Ga3In2As5 in Imm2 was studied in DFT (r2SCAN), where its mean electron mass equals 0.03 m_e.
Within DFT (PBEsol), MgCN2 in R-3m (at 12 GPa) is found to have a mean electron mass of 0.95 m_e.
KMgCuS2 in P2/c was studied in DFT (PBEsol), where its mean electron mass equals 0.77 m_e.
Within DFT (r2SCAN), Cu2YLaO4 in P-3m1 is found to have a mean electron mass of 0.86 m_e.
Ga4Se3S in P63mc was studied in r2SCAN+D3(BJ) (remark: doubtful), where its mean electron mass equals 0.18 m_e.
NiPtHf2Ge2 in P-4m2 was studied in DFT (r2SCAN), where its mean electron mass equals 0.67 m_e.
BiMg4SbAs2O12 in Amm2 was studied in DFT-LDA, where its mean electron mass equals 0.78 m_e.
Within DFT (PBEsol), AgCuAl2Se4 in I-42m is found to have a mean electron mass of 0.10 m_e.
Within EV93, ThCdK2Te2S2 in P2/m is found to have a mean electron mass of 0.62 m_e.
CaLi2Br4 in C2/m was studied in DFT (r2SCAN), where its mean electron mass equals 0.39 m_e.
Within r2SCAN+D3(BJ)-ATM, LaNaSeS in C2/m (remark: doubtful) is found to have a mean electron mass of 0.63 m_e.
Within rVV10, La4Se3SAt4 in Cm is found to have a mean electron mass of 1.76 m_e.
Within hybrid DFT (HSE06), HgCu2GeS2Te2 in C2 is found to have a mean electron mass of 0.10 m_e.
Within rMGGAC, InSiCN in P3m1 is found to have a mean electron mass of 0.25 m_e.
HgPb5Se3Te3 in P3m1 was studied in DFT-LDA (remark: doubtful: the gap is so narrow that the bands may be inverted), where its mean electron mass equals 0.14 m_e.
Within DFT (PBEsol), Mg2CdS2O in Cm is found to have a mean electron mass of 0.21 m_e.
ZnSr2Te2F2 in P-4m2 was studied in DFT-LDA, where its mean electron mass equals 0.21 m_e.
TlAg2PO4 in I-42m was studied in DFT (PBEsol), where its mean electron mass equals 0.51 m_e.
ZrSn2F8 in C2/m was studied in optB88-vdW (remark: doubtful), where its mean electron mass equals 1.30 m_e.
Within HSE12, Mg2VO3 in C2/m is found to have a mean electron mass of 0.38 m_e.
MgBa2O3 in Immm was studied in mBJ, where its mean electron mass equals 0.60 m_e.
Ag2ScNaCl6 in R3 was studied in r2SCAN+D3(BJ)-ATM (remark: doubtful), where its mean electron mass equals 3.01 m_e.
Sr3NF3 in Pm-3m was studied in DFT (r2SCAN), where its mean electron mass equals 0.43 m_e.
Cs3Cd2Cl7 in I4/mmm was studied in DFT (r2SCAN), where its mean electron mass equals 0.46 m_e.